Calculated properties

## CaNi₅ (space group P6/mmm, No. 191)
r²SCAN results
site magnetic moment (max.): 0.63 μB
μ0M: 0.38 T
magnitude of the spin polarisation P at the Fermi energy: 69 %
energy of the lowest non-ferromagnetic order relative to the ferromagnetic state: 30 meV per magnetic atom

## Hf₂Bi (space group C2/m, No. 12)
r2SCAN+rVV10 results
bulk modulus B0: 107 GPa

## SrGdRh₄ (210) (space group F4̄3m, No. 216)
r²SCAN results
surface energy σ: 1.62 J/m²

## Sr2ScCrAsO3 (space group P4/nmm)
r²SCAN results
bulk modulus B0: 89 GPa